DFT results

tetragonal ordered CdS0.25Se0.5Te0.25 [#121], (100)-oriented surface, 15.3 Å thin film by r²SCAN (remark: doubtful: the cell's symmetry or starting geometry may have kept it from a lower structure) -> calculated E_gap 0.7 eV